compound & system & theory & remark & activation barrier from the adsorbed reactant [eV] \\
\hline
reaction Al(acac)(CH3)* → Al(acac)* + CH3* on Al/Co-terminated CoAl(110) & acac: acetylacetonate & r²SCAN+rVV10//rev-vdW-DF2 & the same calculation in rev-vdW-DF2 missed its lab check; the program warned about an electronic state; the slab's lower magnetic state isn't used & 0.52 \\